| compound | space group | system | functional | remark | result |
|---|---|---|---|---|---|
| LaTlOSe2 | Aem2, #39 | - | HSE06 | - | calculated lowest direct bandgap 1.622 eV |
| Zr2NiSn | P21/m | - | PBEsol | - | compression modulus 124 GPa |
| SnPt3O8 | C2/m | - | PET-OMAD-S (machine-learned potential) | - | isotropic aggregate VS 2.928 km/s; elastic Debye temperature θD 438.1 K |
| LuSc2InN4 | P4/mmm, #123 | - | PBEsol | - | V/N 12.1 Å³ per atom |
| Nb3CN2 | Amm2, #38 | - | PBEsol | - | resistivity ρ at 300 K 24.3 μΩ·cm |
| Ga4PAsSb2 | R3m, #160 | pressure: 6 GPa | optB88-vdW | - | mean density of states in a window of roughly ±0.2 eV centred on EF 0.029 states/eV per atom |
| GaSeI | P21/m, #11 | - | rVV10 | doubtful | harmonic mean of the directional hole effective masses 0.493 m_e |
| cubic hafnium(IV) nitride | - | uniaxial [110] strain of -1.5% | PET-MAD-S 1.6 (machine-learned potential) | - | strain energy per atom 2.017 meV/atom; uniaxial stress (+ tensile, − compressive) -4.156 GPa |